Computed values

Crystal  Space group  Theory  Result
Cs$_{2}$SnAs$_{2}$S$_{6}$  P$\bar{3}$m1, #164  r2SCAN+rVV10  ΔH$_{f}$ -0.8 eV/atom
GdPt$_{2}$Si$_{2}$  P4/nmm, #129  r2SCAN  G-modulus 45.3 GPa; Young modulus 124 GPa
BaCoN  P6$_{3}$/mmc, #194  r2SCAN+rVV10  G-modulus 25 GPa; Young modulus 67 GPa
ordered Ba$_{2}$Cd$_{0.5}$Zn$_{0.5}$P$_{2}$  Cm, #8  r2SCAN+rVV10  decomposition energy ΔE$_{d}$ (compound minus competing phases) 23 meV atom⁻¹